Computed values

formula  space group  theory  result  measured
Si$_{2}$B$_{11}$O$_{10}$S$_{7}$  P3, trigonal  r2SCAN+rVV10  volume 13.2 Å3/atom  -
Rb$_{2}$Mn$_{3}$Te$_{4}$  C222, orthorhombic  r2SCAN+rVV10  formation energy per atom -0.91 eV atom⁻¹  -
YNb4N5  R-3m  r²SCAN  volumetric mass density 7.87 g/cm^3; energy above the convex hull of competing phases 56 meV per atom; cohesive energy E$_{c}$ 6.78 eV atom⁻¹; D(E$_{F}$) 0.13 per eV per atom  -
ZnBe$_{2}$N$_{2}$  R-3m, rhombohedral  r²SCAN  formation energy per atom -0.71 eV atom⁻¹  -
pyrochlore La2Hf2O7  Fd-3m  r2SCANh  volume 14.2 Å3/atom  -
KI$_{3}$  Amm2, orthorhombic  r²SCAN  calculated band gap 1.17 eV  -
Rh$_{4}$Ga  I4/m, tetragonal  GGA-PBE  net spin moment 0.00 μB/atom  -
Sr$_{3}$Hg  Pnma, orthorhombic  GGA-PBE  volumetric mass density 4.30 g/cm^3; energy above the convex hull of competing phases 1 meV per atom; cohesive energy E$_{c}$ 1.54 eV atom⁻¹; D(E$_{F}$) 1.20 per eV per atom  -
BiInTe$_{2}$  R-3m, rhombohedral  r2SCAN+rVV10  volumetric mass density 7.33 g/cm^3; cohesive energy E$_{c}$ 2.84 eV atom⁻¹; D(E$_{F}$) 0.03 per eV per atom  -
Sr$_{2}$AsH  R-3m, rhombohedral  GGA-PBE  calculated band gap 1.18 eV  -
Ag$_{2}$FeO$_{2}$  P-3m1, trigonal  r²SCAN  formation energy per atom -0.87 eV atom⁻¹  -
Ra$_{2}$BaWO$_{6}$  Fm-3m, cubic  r²SCAN  formation energy per atom -2.83 eV atom⁻¹  -
Cu$_{2}$S  Cmcm, orthorhombic  r²SCAN  bulk elastic modulus 58 GPa  -
EuTe  P63/mmc  r2SCAN+D3  formation energy per atom -1.91 eV atom⁻¹  EuTe (rock-salt, Fm-3m): formation enthalpy -389.9 kJ/mol, or -2.021 eV/atom (298 K)
ordered Hf$_{0.5}$Ti$_{0.5}$Ni  Amm2, orthorhombic  r²SCAN  volume 14.8 Å3/atom  -
La$_{2}$MgHfO$_{6}$  Fm-3m, cubic  GGA-PBE  formation energy per atom -3.15 eV atom⁻¹  -